dysprosium-doped HfO2, monoclinic P21/c polymorph, 12.5% cation-site substitution, 3.12% of O sites vacant as compensation, stress-free, one quasi-random Hf28Dy4O62 cell / r2SCAN+rVV10 / mean q_B(Dy) 2.20 e / mean q_B(Hf) 2.71 e / mean q_B(O) -1.37 e